{"compound": "cubic Sc-Ir-Co compound Sc2IrCo", "space_group": "Fm-3m, #225", "system": "(110) face, film 6.7 angstroms in thickness", "method": "DFT (PBEsol)", "theoretical electronic band gap [eV]": 0.00}
{"compound": "orthorhombic Ti-Ni compound TiNi2", "space_group": "Fmmm, #69", "method": "DFT (r2SCAN)", "electronic DOS in a window of about ±0.4 eV centered on the Fermi energy [states/eV per atom]": 0.873}
{"compound": "monoclinic Ag-In compound Ag4In5", "space_group": "C2/m, #12", "method": "DFT (r2SCAN)", "E_form [eV atom⁻¹]": 0.01}
{"compound": "tetragonal Cu-In-Bi compound CuIn6Bi", "space_group": "P4/mmm, #123", "method": "DFT (r2SCAN)", "theoretical electronic band gap [eV]": 0.00}